Calculated properties

DFT-r2SCAN gives BaCaZn2Si2 (P-6m2) a ΔHf of -0.47 eV atom⁻¹. DFT-r2SCAN predicts that HfTa2O6F2 (Cm) has a ΔHf of -3.41 eV atom⁻¹. DFT-PBE gives FeCl2 (C2221) a ΔHf of -0.74 eV atom⁻¹. When FeCl2 (R-3m) is measured, the formation enthalpy is -342 kJ/mol (298 K). r²SCAN+rVV10 gives Rb4PdSb4 (C2/m) a ΔHf of -0.52 eV atom⁻¹. DFT-r2SCAN gives CaSc3NiSi5 (Pmmn) a ΔHf of -0.76 eV atom⁻¹. DFT-r2SCAN predicts that HfVAl (R-3m) has a ΔHf of -0.30 eV atom⁻¹. DFT-r2SCAN gives Nb3B2 (P4/mbm) a ΔHf of -0.71 eV atom⁻¹. DFT-PBE predicts that CaAlTiN3 (P63mc) has a ΔHf of -1.27 eV atom⁻¹. DFT-PBE gives Ti5CuIn3 (P63/mcm) a ΔHf of -0.08 eV atom⁻¹. HSEsol predicts that Cs2RbI3 (P-3m1) has a ΔHf of -1.66 eV atom⁻¹. r²SCAN+U predicts that La3Mn2NbO9 (P-3m1) has a ΔHf of -3.04 eV atom⁻¹. DFT-r2SCAN gives pyrite-type cobalt phosphosulfide a ΔHf of -0.59 eV atom⁻¹. DFT-PBE predicts that YAu6In (Pmm2) has a ΔHf of -0.40 eV atom⁻¹. DFT-r2SCAN predicts that Cu3Co2V2O10 (P-3m1) has a ΔHf of -1.58 eV atom⁻¹. DFT-PBE gives URu2In (Pa-3) a ΔHf of -0.17 eV atom⁻¹. DFT-r2SCAN predicts that Li2H4S3 (C2) has a ΔHf of -0.60 eV atom⁻¹.